formula & space group & case & method & result \\
\hline
Ir$_{5}$Ru$_{9}$ & No. 156 & cobalt atom occupying a ruthenium lattice site (site 4 of 9), dopant: Co, 3.7% & DFT-r2SCAN & unit cell dimension a 2.711 Å; unit-cell edge length c 30.16 Å; average bond length at the dopant site (12 nearest neighbors) 2.665 Å; lattice volume change on a per-atom basis -0.366 % \\
InNbTaC & No. 187 & zirconium atom occupying a tantalum lattice site, sublattice concentration 1/8 & DFT-r2SCAN & unit cell dimension a 3.180 Å; unit-cell edge length c 14.46 Å; average bond length at the dopant site (3 nearest neighbors) 2.267 Å; lattice volume change on a per-atom basis 0.919 % \\